DFT results

Compound	Symmetry	System	Functional	Remark	Result
Fe4Sb3AsS4	P1	-	PBEsol	doubtful	hole effective mass (harmonic mean over directions) 1.000 m_0
PbCdSSe	R3m	-	PBEsol	-	hole effective mass (harmonic mean over directions) 0.484 m_0
Sb6SSe2Te6	Cm	two-dimensional crystal, 2 layers	PBE+D3(BJ)	-	hole effective mass (harmonic mean over directions) 0.326 m_0
LiSbO3	R-3	-	PBE	doubtful	hole effective mass (harmonic mean over directions) 3.608 m_0
beta-lithium orthovanadate	-	-	PBEsol	doubtful	hole effective mass (harmonic mean over directions) 2.845 m_0
ordered CdSe0.5S0.5	P-4m2	-	PBEsol	-	hole effective mass (harmonic mean over directions) 0.198 m_0; Hill shear modulus 16.30 GPa; Hill-averaged Young's modulus 44.61 GPa; enthalpy of mixing ΔH_mix from the F-43m end members CdSe and CdS 5.717 meV atom⁻¹; Poisson's ratio from the Hill-averaged bulk and shear moduli 0.368; polycrystalline longitudinal sound velocity 3.855 km s⁻¹
Sc3B2Al3N8	Pm	-	PBEsol	-	hole effective mass (harmonic mean over directions) 1.395 m_0
Ti2SiGeN4O2	P1	-	PBE	doubtful	hole effective mass (harmonic mean over directions) 1.783 m_0